Calculated properties

Compound	System	Functional	Remark	Result
a-InGaZnO4 obtained at a quenching rate of 3 K ps⁻¹	O atom (bonded to 1 In and 2 Ga; 2.85 Å from the defect) at an O vacancy (charge 0; the missing O was bonded to 2 In, 1 Ga and 1 Zn; nearest metals Zn at 1.5 Å, In at 1.9 Å, Ga at 2.1 Å, In at 3.0 Å and Ga at 3.6 Å)	r2SCAN	not checked against measurements; a learned potential made the glass; includes a lasting rearrangement of the glass; with the core hole its sign may differ	initial-state contribution to the O 1s binding energy shift from the average over O atoms in the defect-free film 0.40 eV; O 1s binding energy shift in the initial-state approximation, relative to the same atom without the defect 0.19 eV
amorphous SiO2 with 4.1 OH per nm²	MoCl5 adsorbed on a full inhibitor layer of benzotriazole (bound by benzotriazole + OH* → C6H4N3* + H2O; 2.1 per nm²), 1.45 nm² cell	transition-state theory on HSE06-D3(BJ)//r²SCAN+rVV10	not checked against measurements; one patch of a glass that a learned potential made; the slab has a lower form; with estimated vibrations	Arrhenius desorption activation energy of the intact molecule at 400 °C 1.06 eV; 250 °C rate constant for desorption as the intact molecule, as log10(k/s⁻¹) 7.6; 400 °C rate constant for desorption as the intact molecule, as log10(k/s⁻¹) 9.9; 550 °C rate constant for desorption as the intact molecule, as log10(k/s⁻¹) 11.3
monoclinic hafnium(IV) oxide	Sn_Hf–V_O pair, on the O site with 3 Hf neighbours at a mean 2.08 Å, net spin 1 μB at charge +1 and 0 μB at charge 0	r2SCAN	one charge is never the lowest (negative U); the host also self-traps holes; such values missed their lab check	emission linewidth at 0 K for hole capture by the 0 charge state 0.47 eV